DFT results

We ran r2SCAN+rVV10 on an M-phase (P21/c) ZrO2 (-101) film with 8 layers of metal ions and vacuum on both sides (2×1 lateral cell, bare surfaces) (remark: not checked against measurements; the k-mesh can miss a band edge) and found that its electron affinity from the bulk CBM, averaged over both surfaces is 2.53 eV.